CdIn₂GeSb₄ (I-42m) by DFT (PBEsol) => ΔHf -0.01 eV per atom
Cu6Si2O7 (C2/m) by hybrid DFT (HSE06) (remark: doubtful: it includes the strain energy of another functional's geometry) => ΔHf -1.31 eV per atom
Ba3ZnAs2O (P4/mmm) by WC (remark: doubtful: it includes the strain energy of another functional's geometry) => ΔHf -1.20 eV per atom
Al₄B₃N₃As₄ (R3m) by vdW-DF-C09 (remark: doubtful: it includes the strain energy of another functional's geometry) => ΔHf -0.28 eV per atom
C₁₀H₈N₂O₂ (P2₁/c) by MS0 (remark: doubtful: it includes the strain energy of another functional's geometry) => ΔHf -0.22 eV per atom
TaSn₂S₆ (R-3) by r2SCAN+rVV10+SOC (remark: doubtful: it includes the strain energy of another functional's geometry) => ΔHf -0.77 eV per atom
IrTl₂PO₈ (Cmmm) by LAK (remark: doubtful: it includes the strain energy of another functional's geometry) => ΔHf -1.07 eV per atom
YSc3O6 (R-3) by vdW-DF (remark: doubtful: it includes the strain energy of another functional's geometry) => ΔHf -3.70 eV per atom